Calculated properties

We ran PBE on NiFeSr2O6 (#123) and found that its maximum site-projected spin moment is 2.631 Bohr magnetons.